formula, symmetry, case, functional, valence band maximum below the vacuum level [eV]
β-anhydrous magnesium chloride, -, "2D form, 4 layers thick", HSE06@PBE, 9.03
monoclinic hafnium(IV) oxide, P2_1/c, "(001) surface plane, thickness t = 5.2 Å", HSE06@PBE, 8.38